DFT results

oxygen monovacancy in the near-interface region of nitrogen-incorporated SiO2 on the 4H-SiC polar faces, 2.0 Å into the amorphous SiO2 from interface 1, the Si face, (0001), of 4H-SiC against nitrided SiO2, at a site bonded to 2 Si | TASK (remark: one site in one model; shallow levels aren't counted; the carrier is trapped on other atoms nearby; its rebonding leaves an atom further out short of a bond) | equilibrium defect charge with EF aligned to the bottom of the conduction band of 4H-SiC: 0.00 e